Calculated properties

formula & symmetry & theory & remark & energy of mixing from ZrSiSe4 and HfSiSe4 in the I41/a structure [meV/atom] \\
\hline
HfZrSi$_{2}$Se$_{8}$ & No. 82 & WC & doubtful: it includes the strain energy of another functional's geometry & 0.446 \\